First-principles data

We ran ωB97X-D3(BJ) on the gas-phase reaction Hf(N(CH3)2)3Cp + HOSiH2OSiH2OH → Hf(OSiH2OSiH2OH)(N(CH3)2)2Cp + HN(CH3)2 (second reactant: a molecular model of a pair of neighbouring silanols; surface modeled: silica) and found that its H-O distance (shorter reacting bond in the second reactant) is 0.96 Å, its H-O Mayer bond order (shorter reacting bond in the second reactant) is 0.94 and its H-O distance (longer reacting bond in the second reactant) is 0.97 Å.
We ran ωB97X-D3(BJ) on the transition state of the gas-phase reaction Ru(cymene) + C6H5OH → RuH(OC6H5)(cymene) (triplet path; second reactant: a molecular model of a phenolic hydroxyl; surface modeled: an oxidised carbon mask, or a resist; cymene: p-cymene) (remark: another of the model's groups binds in the highest saddle, which may lie too low) and found that its length of the H-O bond being cleaved is 1.45 Å, its Mayer bond index of the breaking H···O bond is 0.28, its d(Ru–H) of the forming bond is 1.71 Å, its Mayer bond order between the bond-forming Ru and H atoms is 0.63, its d(Ru–O) of the forming bond is 2.59 Å and its Mayer bond order between the bond-forming Ru and O atoms is 0.19.
We ran ωB97X-D3(BJ) on the gas-phase reaction CoCp(CO) + Si(OOH)(OSiH3)3 → CoH(OOSi(OSiH3)3)Cp(CO) (second reactant: a molecular model of a hydroperoxide; surface modeled: silica) and found that its separation in the product of the hydrogen and oxygen atoms whose bond was cleaved is 2.29 Å, its Mayer bond index for the cleaved H-O bond in the product is 0.02, its r(Co–H) for the bond formed in the product is 1.44 Å, its Mayer bond order between the newly bonded Co and H atoms in the product is 0.85, its r(Co–O) for the bond formed in the product is 1.86 Å and its Mayer bond order between the newly bonded Co and O atoms in the product is 0.69.
We ran ωB97X-D3(BJ) on the reactant complex of the gas-phase protolysis Ru(acac)2(CO)2 + HCOOH → Ru(HCOO)(acac)(CO)2 + Hacac (singlet; Hacac: acetylacetone (enol), acac: acetylacetonate) and found that its r(H–O) for the bond made in the reaction is 1.72 Å and its hydrogen-oxygen bond order from Mayer analysis for the bond that the reaction forms is 0.07.